Calculated properties

crystal  symmetry  case  functional  remark  substitution energy [eV]
rhombohedral RbAlC$_{2}$O$_{6}$  No. 148  cobalt on the aluminum site (Co$_{\mathrm{Al}}$), 1 of 4 replaced  r2SCAN+rVV10  -  5.9
trigonal GaAl$_{2}$PSb$_{2}$  No. 156  zinc on the aluminum site (Zn$_{\mathrm{Al}}$) (next to 4 Sb), 1 of 18 replaced  N12  doubtful: it includes the strain energy of another functional's geometry  0.3
Au2AgIn2Sn  P-4m2  Ge substituting for Sn, 1 in 4  PET-OMat-S (machine-learned potential)  -  0.5
monoclinic Sn$_{2}$GeSi$_{2}$  No. 12  aluminum on the germanium site (Al$_{\mathrm{Ge}}$), 1 of 6 replaced  vdW-DF-cx  doubtful: it includes the strain energy of another functional's geometry  0.4
orthorhombic Ba$_{2}$InGaO$_{5}$  No. 46  zinc on the gallium site (Zn$_{\mathrm{Ga}}$), 1 of 4 replaced  MACE-MPA-0 (machine-learned potential)  -  2.2
Pb2TiNbO6  P4/mmm  Hf substituting for Ti, 1 in 4  r2SCAN+SOC  doubtful: it includes the strain energy of another functional's geometry  -0.6
monoclinic SiO$_{2}$  No. 9  silver on the silicon site (Ag$_{\mathrm{Si}}$) (site 2 of 2), 1 of 12 replaced  r2SCAN meta-GGA  doubtful: the cell isn't fully relaxed  13.0
tetragonal HfCoGe$_{2}$  No. 129  tungsten on the hafnium site (W$_{\mathrm{Hf}}$), 1 of 8 replaced  rev-vdW-DF2  doubtful: it includes the strain energy of another functional's geometry  2.6
orthorhombic Y$_{3}$Co$_{3}$In  No. 63  gallium on the indium site (Ga$_{\mathrm{In}}$), 1 of 6 replaced  GGA-PBEsol  -  -0.4
monoclinic Y$_{2}$GeO$_{5}$  No. 15  carbon on the oxygen site (C$_{\mathrm{O}}$) (site 5 of 5), 1 of 20 replaced  SevenNet-0 (machine-learned potential)  -  7.5
3R-AgAlO$_{2}$  -  gold on the silver site (Au$_{\mathrm{Ag}}$), 1 of 7 replaced  HSE06 hybrid DFT  doubtful: it includes the strain energy of another functional's geometry  0.1
Sc9In3O2  P-3m1  N substituting for O, 1 in 4  SevenNet-0 (machine-learned potential)  -  2.0
triclinic Cd$_{5}$Hg$_{3}$Se$_{6}$Te$_{2}$  No. 1  arsenic on the tellurium site (As$_{\mathrm{Te}}$) (next to 2 Cd and 2 Hg), 1 of 4 replaced  TM  doubtful: it includes the strain energy of another functional's geometry  1.2
rhombohedral Hf$_{3}$Zr$_{5}$N$_{8}$  No. 166  chlorine on the nitrogen site (Cl$_{\mathrm{N}}$) (next to 3 Hf and 3 Zr), 1 of 16 replaced  PET-MAD-S 1.6 (machine-learned potential)  -  4.0
half-Heusler ScRhTe  -  ruthenium on the rhodium site (Ru$_{\mathrm{Rh}}$), 1 of 8 replaced  MACE-MPA-0 (machine-learned potential)  -  1.2
tetragonal CaRhSi  No. 129  arsenic on the silicon site (As$_{\mathrm{Si}}$), 1 of 8 replaced  GGA-PBEsol  -  0.0
tetragonal Ta$_{2}$MoGa  No. 123  aluminum on the gallium site (Al$_{\mathrm{Ga}}$), 1 of 8 replaced  r2SCAN meta-GGA  -  0.0
monoclinic BaLaSi$_{2}$  No. 11  strontium on the barium site (Sr$_{\mathrm{Ba}}$), 1 of 8 replaced  GGA-PBEsol  -  0.0
orthorhombic Ge$_{5}$Si$_{9}$C$_{2}$  No. 25  gallium on the germanium site (Ga$_{\mathrm{Ge}}$) (next to 1 C), 1 of 20 replaced  GGA-PBEsol  -  0.2
Pd  Fm-3m  Li substituting for Pd, 1 in 27  GGA-PBEsol  -  -1.1
trigonal Ti$_{3}$TaGa$_{2}$C$_{2}$  No. 156  silicon on the carbon site (Si$_{\mathrm{C}}$) (next to 6 Ti), 1 of 8 replaced  HSE06 hybrid DFT  -  3.9
C14 TaCo$_{2}$  -  molybdenum on the tantalum site (Mo$_{\mathrm{Ta}}$), 1 of 12 replaced  GGA-PBEsol  -  0.6
orthorhombic W$_{3}$Mo$_{3}$Al$_{2}$  No. 25  silicon on the aluminum site (Si$_{\mathrm{Al}}$) (site 1 of 2), 1 of 8 replaced  rev-vdW-DF2  doubtful: it includes the strain energy of another functional's geometry  -0.1
monoclinic Rh$_{4}$Sn$_{3}$As  No. 6  platinum on the rhodium site (Pt$_{\mathrm{Rh}}$) (next to 1 As, 2 Rh and 5 Sn), 1 of 16 replaced  GGA-PBEsol  -  -0.2